Calculated properties

| Formula | Space group | Theory | Result |
|---|---|---|---|
| TiMn$_{4}$Pt$_{15}$ | P4/mmm | r²SCAN | magnetisation μ$_{0M}$ 0.72 T; P(E$_{F}$) 21 % |
| Ti$_{4}$Co$_{5}$Al | P4/mmm | r²SCAN | single-crystal elastic constant C11 279 GPa; single-crystal elastic constant C12 106 GPa; single-crystal elastic constant C13 104 GPa; single-crystal elastic constant C33 286 GPa; single-crystal elastic constant C44 100 GPa; single-crystal elastic constant C66 104 GPa |